DFT results

Task: estimate the TASK result for an O-vacancy center plus extra H in the near-interface region of the GeO2/Ge(001) structure (0.4 Å into the a-GeO2 from interface 1) (remark: one site in one model; one charge is only metastable; the passivant doesn't stay bonded at the defect; the same calculation in HSE06 missed its lab check).
Answer: +3/+2 CTL with respect to the VBM of Ge -0.67 eV, +3/+1 CTL with respect to the VBM of Ge -1.38 eV, +2/+1 CTL with respect to the VBM of Ge -2.09 eV and +1/0 CTL with respect to the VBM of Ge 1.06 eV